At the PBEsol at r²SCAN's lattice level, the complex formed by a N atom occupying an O lattice site and a N atom occupying an O lattice site in wurtzite zinc oxide (charge +2, C1 symmetry, local vibrational mode: the only one, mainly a stretch of N-N) (remark: its lab check passed, but had no case like this; the structure may be metastable in r2SCAN; the structure changed as it relaxed) shows a harmonic vibrational frequency of 2155 cm-1.

At the harmonic transition-state theory on RPBE//rev-vdW-DF2 level, SiH2OH* → SiH2* + OH* on Ru(10-11) (remark: the barrier may be far too high, as the path may not begin at the reactant's lowest pose; no saddle, as the path falls straight to the products) shows a 200 °C forward rate constant, log10(k/s⁻¹) of -0.4, a 300 °C forward rate constant, log10(k/s⁻¹) of 1.8, a 400 °C forward rate constant, log10(k/s⁻¹) of 3.3 and a log10 of the reverse rate constant in s⁻¹ at 300 °C, per site at unit coverages of 8.5.

According to r2SCAN, an In atom (with a share of the trapped electrons; neighbours O at 2.15, 2.18 and 2.36 Å; H at 1.99 Å; nearest metal Zn at 2.87 Å; 1.85 Å from the defect) at an O vacancy holding one H (charge -1; as H on metal; the missing O was bonded to 3 In and 1 Zn; nearest metals In at 1.8 Å, In at 2.0 Å, Zn at 2.1 Å, In at 3.2 Å and In at 3.4 Å) in amorphous In-Zn oxide (In:Zn = 2:1) (remark: a learned potential made the glass; it may ionize in a larger cell; metals trap two of the electrons, and in HSE06 such forms are almost never as stable as charge +1; includes a lasting rearrangement of the glass) has a change in s-orbital occupation in the atomic sphere relative to the same atom in the defect-free structure of 0.15.

According to r2SCAN, an In atom (neighbours O at 2.05, 2.08, 2.14, 2.15 and 2.44 Å; nearest metal In at 3.19 Å; 3.5 Å from the defect) at an O vacancy (charge +1; the missing O was bonded to 1 In and 2 Ga; nearest metals Ga at 1.7 Å, Ga at 2.0 Å, In at 2.3 Å, In at 3.5 Å and In at 3.5 Å) in amorphous ternary oxide containing indium and gallium in a mole ratio of 1 to 1 (remark: a learned potential made the glass; this form is never the stable one in HSE06) has a s-orbital spin population in the atom's PAW sphere of 0.002 electrons, a l = 1 projected spin population in the atom's PAW augmentation sphere of 0.001 electrons and a net spin of d character in the atom's projector augmented-wave sphere of 0.000 electrons.